First-principles data

Task: estimate the transition-state theory on rev-vdW-DF2//r2SCAN+rVV10 result for the reaction C6H6N* + H2 → aniline + H* at a full inhibitor layer of aniline (bound by aniline → C6H6N* + ½ H2; 5.4 per nm²) on bare Cu(111) surface (surface cell area 1.48 nm², p = 10 Pa) (remark: r2SCAN+rVV10 missed its lab check on layers' densities and losses; a higher saddle may lie on the way).
Answer: log10 of the reverse rate constant in s⁻¹ (250 °C) 4.0 and log10 of the reaction probability per collision (250 °C) -8.8